Computed values

Within LMBJ, K$_2$H$_6$PbO$_6$ [R$\bar{3}$, #148] is found to have a calculated widest gap near the Fermi level of 4.276 eV and a calculated gap between filled and empty levels of 4.276 eV.
the strontium molybdenum fluoride SrMoF$_6$ [I4/m, #87] was studied in BEEF-vdW (remark: doubtful: the average over energy may be far from the value at the Fermi level itself, and can even change the other way), where its density of states within about 0.2 eV of the Fermi level equals 0.970 states/eV per atom.
The (010) facet of gadolinium ruthenium boride GdRu$_2$B$_2$ [Fddd, #70] (4.4 Å thick film) was studied in r2SCAN, where its magnetic moment equals 1.43 μB/atom.
Within r2SCAN, Sr substituting for Ba (site 1 of 2) in Ba4La3YTe8 [R-3m] (1 in 8) is found to have a lattice constant a of 9.358 Å, a lattice constant c of 23.63 Å, a mean distance from the doped site to its 6 nearest neighbours of 3.437 Å and a change in volume per atom of -0.743 %.
Neutral Te on the Pb site (TePb) (next to 3 S, 1 Se and 2 Te) in ordered PbS$_{0.5}$Se$_{0.25}$Te$_{0.25}$ [C2, #5] (32 atoms/cell) was studied in HSE06, where its calculated widest gap near the Fermi level equals 0.710 eV and its calculated gap between filled and empty levels equals 0.710 eV.
A neutral Y-site vacancy (VY) (next to 10 Al, 2 Au, 3 Pd and 2 Y) in intermetallic Y$_2$PdAuAl$_4$ [Amm2, #38] (32 atoms/cell) was studied in AM05, where its density of states within about 0.4 eV of the Fermi level equals 0.406 states/eV per atom.
Within r²SCAN+D4, a 2D form of N$_2$S$_3$Cl$_2$ [P2$_1$, #4] (layer count 3) is found to have a hole mass (harmonic mean over directions) of 2.223 m_e.
Within HSE06, the (100) surface of La2Rh2Au [P4/mbm] (11.1 Å film) is found to have a calculated band gap of 0.00 eV.
A neutral Cl-site vacancy (VCl) in a sheet of cadmium chloride CdCl$_2$ (36 atoms/cell) was studied in HSE06 (remark: doubtful), where its ionization potential equals 5.87 eV.
Co substituting for Sn (CoSn) in CdSnP$_2$ chalcopyrite (1 of 8 replaced) was studied in r2SCAN, where its net spin moment of the cell equals 1 μB and its largest spin moment on one atom equals 1.143 μB.
Within r2SCAN, a 2D form of titanium chloride TiCl$_2$ is found to have an electron affinity of 3.34 eV.
Ni substituting for Cu (NiCu) (9-fold site) in potassium copper selenide KCu$_3$Se$_2$ [C2/m, #12] (1 of 18 replaced) was studied in r2SCAN, where its substitution energy equals 0.47 eV.